Simulation summary

* Hf3Ti2TaN6 (C2/m): PET-MAD-S 1.6 (machine-learned potential) enthalpy of formation -1.79 eV per atom
* SrCa3Pd4 (P4/mmm): MACE-MPA-0 (machine-learned potential) enthalpy of formation -0.64 eV per atom
* Ag4GeSb3Te8 (R-3m, No. 166): PBEsol enthalpy of formation -0.08 eV per atom
* HfTiIrAl8 (I4/mmm): PBEsol enthalpy of formation -0.48 eV per atom
* TiSnSSe3 (Pm, No. 6), free-standing 2D crystal, 1 monolayer: r2SCAN (remark: doubtful: it includes the strain energy of another functional's geometry) enthalpy of formation -0.82 eV per atom
* Zr8Au (I4/mmm, No. 139): PET-OMAD-S (machine-learned potential) (remark: doubtful: it relaxed to a cell whose proportions differ from the given one's by over 8%) enthalpy of formation -0.13 eV per atom
* Co5NiAl6 (P2/m, No. 10): r2SCAN enthalpy of formation -0.58 eV per atom
* Sn4Hf3ZrS12 (Pm): r2SCAN enthalpy of formation -1.31 eV per atom